The band of the twist of CH2 bonded to two C (mixed with the twist of CH2 bonded to C and Si; one mode per cell) at the reacting site before the step O-H* + O-Si(nPr)Cl2* → (O)2Si(nPr)Cl* + HCl (earlier: Si(nPr)Cl3 binds at O-H and loses Cl as HCl) on amorphous SiO2 with 4.1 OH/nm² (cell covering 1.5 square nanometres) was studied in r2SCAN+rVV10 (remark: one small patch, and a learned potential made the glass), where its share of the assigned vibration in the band equals 70 %.